1. Sn5ZnO6 (space group P-3m1): r²SCAN+D3(BJ) (remark: doubtful: it includes the strain energy of another functional's geometry) formation energy -0.9 eV per atom
2. Cd4Zn2S3Se3 (space group P-3m1): r2SCAN (remark: doubtful) density of states within about 0.4 eV of the Fermi level 0.083 states/eV per atom
3. Ta3Nb3C2N4 (space group Cm), external pressure of 5 GPa: r2SCAN density of states within about 0.4 eV of the Fermi level 0.323 states/eV per atom
4. hexagonal lanthanum sesquioxide (space group P-3m1): PET-OMat-S (machine-learned potential) shear modulus (Hill average) 36.19 GPa, Young's modulus (Hill average) 98.13 GPa, elastic constant C11 196.7 GPa, elastic constant C12 118.0 GPa, elastic constant C13 78.75 GPa, elastic constant C33 125.5 GPa